Calculated properties

crystal  symmetry  system  functional  remark  ballistic conductance per unit width at E − EF = -0.2 eV [G₀/nm]  ballistic conductance per unit width at E − EF = -0.1 eV [G₀/nm]  ballistic conductance per unit width at E − EF = +0.1 eV [G₀/nm]  ballistic conductance per unit width at E − EF = +0.2 eV [G₀/nm]
ruthenium aluminide  Pm-3m  free-standing 0.42 nm thick (110) film, 2 atomic layers, 300 K, current along [1-10]  PBEsol + non-self-consistent spin-orbit coupling on rescaled r2SCAN geometries  not checked against measurements  5.73  6.36  4.97  4.50